When rhombohedral Sc2NH2 [R-3m, #166] is calculated with vdW-DF-cx, the formation energy from the elements is -1.13 eV atom⁻¹.
When NbGa2Al [I4/mmm] is calculated with r2SCAN, the formation energy from the elements is -0.37 eV atom⁻¹.